First-principles data

crystal & symmetry & system & theory & remark & result \\
\hline
Ag1 Co1 Ir1 Ti1 & P4_222 & - & r²SCAN & doubtful & density of states within about 0.4 eV of the Fermi level 0.644 states/eV per atom; spin polarisation near the Fermi level -38.71 %; largest spin moment on one atom 1.674 μB \\
Mn1 Pd4 Pt1 & C2/m & (001) in-plane biaxial strain of +2% & r²SCAN & - & density of states within about 0.4 eV of the Fermi level 0.983 states/eV per atom; largest spin moment on one atom 4.161 μB \\
Co1 Gd1 Pb1 Si2 & Ama2 & - & PBEsol & - & density of states within about 0.4 eV of the Fermi level 0.545 states/eV per atom; spin polarisation near the Fermi level -31.20 %; largest spin moment on one atom 6.936 μB; energy relative to the I4mm order -30.58 meV/atom \\
C3 Hf4 In1 & P6_3/mmc & - & WC & - & density of states within about 0.4 eV of the Fermi level 0.215 states/eV per atom \\
Bi2 Ge3 Se3 Te3 & R3m & - & LDA & - & density of states within about 0.4 eV of the Fermi level 0.168 states/eV per atom \\
C6 Mo3 Si2 Ti1 & P3m1 & - & BEEF-vdW & doubtful: the average over energy may be far from the value at the Fermi level itself, and can even change the other way & density of states within about 0.4 eV of the Fermi level 0.451 states/eV per atom \\
Co8 Ga4 Mn3 Ti1 & Pm-3m & - & r²SCAN & - & density of states within about 0.4 eV of the Fermi level 0.690 states/eV per atom; spin polarisation near the Fermi level 12.10 %; largest spin moment on one atom 3.036 μB \\
Bi1 Ge2 O3 & C2/m & - & rev-vdW-DF2 & - & density of states within about 0.4 eV of the Fermi level 0.218 states/eV per atom \\
S8 Sn1 W2 & P-3m1 & - & HSE06+D3(BJ) & - & density of states within about 0.4 eV of the Fermi level 0.323 states/eV per atom \\
Hf1 Te8 V1 Zr2 & P2/m & - & r²SCAN+rVV10 & - & density of states within about 0.4 eV of the Fermi level 0.361 states/eV per atom; spin polarisation near the Fermi level 39.37 %; largest spin moment on one atom 1.884 μB \\
Bi5 La6 Sb1 & C2/m & +1.5% axial strain in the [100] direction & SCAN & - & density of states within about 0.4 eV of the Fermi level 0.159 states/eV per atom \\
Lu1 Na1 Rh1 Sb1 & P4_222 & - & HSE06 & - & density of states within about 0.4 eV of the Fermi level 0.193 states/eV per atom \\
NiSn4 & P3121 & - & r²SCAN & - & density of states within about 0.4 eV of the Fermi level 0.423 states/eV per atom \\
FeBi2O6 & Pnnm & - & LDA+U & - & density of states within about 0.4 eV of the Fermi level 0.290 states/eV per atom; spin polarisation near the Fermi level 13.61 %; largest spin moment on one atom 2.829 μB \\
Ti3SnSe3Te5 & P3m1 & on the lattice of Ti3VSe3Te5 & LDA & - & density of states within about 0.4 eV of the Fermi level 0.685 states/eV per atom \\
Al5 As4 B2 Bi3 & R3m & pressurized to 2 GPa & SCAN+rVV10 & - & density of states within about 0.4 eV of the Fermi level 0.127 states/eV per atom \\
Co1 Fe1 Ni5 Pd4 & Cm & (001) in-plane biaxial strain of +3% & PBEsol & - & density of states within about 0.4 eV of the Fermi level 1.171 states/eV per atom; spin polarisation near the Fermi level -59.13 %; largest spin moment on one atom 2.971 μB; energy relative to the unstrained cell 19.94 meV/atom; mean in-plane stress, positive in tension 8.303 GPa \\
pyrite-type LiO2 & - & pressurized to 2.5 GPa & LDA & - & density of states within about 0.4 eV of the Fermi level 1.130 states/eV per atom \\
As4 Pt4 Y3 & Immm & - & HSEsol & - & density of states within about 0.4 eV of the Fermi level 0.263 states/eV per atom \\
Nb2 S1 Se9 Sn3 & P3m1 & (0001) in-plane biaxial strain of +3% & rev-vdW-DF2 & - & density of states within about 0.4 eV of the Fermi level 0.364 states/eV per atom; energy relative to the unstrained cell 16.75 meV/atom; mean in-plane stress, positive in tension 3.562 GPa \\
Ba3 Hf1 O9 Sc2 & P-3m1 & (0001) in-plane biaxial strain of -0.5% & MVS & - & density of states within about 0.4 eV of the Fermi level 0.792 states/eV per atom \\
Al1 Fe1 Ge1 & Pnma & - & TPSS & - & density of states within about 0.4 eV of the Fermi level 0.206 states/eV per atom; spin polarisation near the Fermi level 71.84 %; largest spin moment on one atom 1.145 μB \\
O8 V1 W3 & Pmmn & - & PBEsol & - & density of states within about 0.4 eV of the Fermi level 0.354 states/eV per atom \\
S5 Sn1 Te3 V3 & P3m1 & - & LDA & - & density of states within about 0.4 eV of the Fermi level 0.607 states/eV per atom; spin polarisation near the Fermi level -16.10 %; largest spin moment on one atom 0.746 μB \\